AgAl [P63/mmc] / GGA-PBEsol / electron mean free path λ (300 K) 11.28 nm
epsilon-TiH2 [I4/mmm] / GGA-PBEsol / electron mean free path λ (300 K) 7.293 nm
AlB2-type B2Ta / GGA-PBEsol / electron mean free path λ (300 K) 6.641 nm
rock-salt SeY [Fm-3m] / GGA-PBEsol / electron mean free path λ (300 K) 3.610 nm